Computed values

compound, system, functional, remark, result
Pt(CH2CHCH2)2_ads + H_ads → Pt(CH2CHCH2)_ads + CH3CHCH2_ads over PtSi(011) with Si termination (cell axes b < a < c), -, harmonic transition-state theory on rev-vdW-DF2, "this method missed its lab check on barriers; the saddle is only one stage's, and another may be higher; DFT didn't follow the whole path", "log10 of the forward rate coefficient in s⁻¹ per surface site at 200 °C, for unit coverages of the reactants -6.2; log10 of the forward rate coefficient in s⁻¹ per surface site at 300 °C, for unit coverages of the reactants -2.9; log10 of the forward rate coefficient in s⁻¹ per surface site at 400 °C, for unit coverages of the reactants -0.6; log10 of the reverse rate constant in s⁻¹ at 300 °C, per site at unit coverages -3.3"
"ZnO (wurtzite, [V_O] = 4.17% of O sites, uncompensated)", "stress-free, Zn48O46 cell", PBEsol, not checked against measurements, lattice parameter a 3.209 Å; lattice parameter c 5.170 Å